Simulation summary

With r²SCAN, we obtain for the SnS-type GeTe monolayer (in a form with the cell's two metals shifted opposite ways, on the polar form's lattice) (remark: not checked against measurements; the gap closes, so it's sensitive to the k-mesh) an E − E_polar of 149.83 meV per 4-atom cell.